Q: What does PET-OMat-S (machine-learned potential) give for Ga₂Ta₂ScHf (space group Imma, orthorhombic)?
A: The V/N is 19.3 Å3/atom.